| Compound | Space group | Case | Functional | Depth of the dopant acceptor level from the nearest band edge [eV] |
|---|---|---|---|---|
| Sc2Sn3Br12 | P21/m, monoclinic | In_{Sn} center | derived from HSE06, and from the study of a defect (r²SCAN+rVV10, against HSE06's band edges) | 1.67 |
| Ba2MgH6 | P-3m1, trigonal | Cs_{Ba} center | derived from HSE06, and from the study of a defect (r²SCAN+rVV10, against HSE06's band edges) | 1.57 |
| ZnIBr | Pmmn, orthorhombic | Li_{Zn} center | derived from HSE06, and from the study of a defect (r²SCAN+rVV10, against HSE06's band edges, with one trapped carrier's self-interaction removed) | 0.91 |
| CsRbSiTe3 | C2/m, monoclinic | B_{Si} center | derived from HSE06, and from the study of a defect (r²SCAN+rVV10, against HSE06's band edges) | 0.79 |
| BeZrI6 | Cm, monoclinic | Li_{Be} center | derived from HSE06, and from the study of a defect (r²SCAN+rVV10, against HSE06's band edges, with one trapped carrier's self-interaction removed) | 0.65 |
| BaSnSi5N8 | Pmn21, orthorhombic | B_{Si} center | derived from HSE06, and from the study of a defect (r²SCAN, against HSE06's band edges, with one trapped carrier's self-interaction removed) | 0.72 |
| BiAs3O6 | R-3m, rhombohedral | Ge_{As} center | derived from HSE06, and from the study of a defect (r²SCAN+rVV10, against HSE06's band edges) | 2.00 |
| Ba4Sr4Ca4H5F19 | P3m1 | Na on Ca's site | derived from HSE06, and from the study of a defect (r²SCAN, against HSE06's band edges) | 2.26 |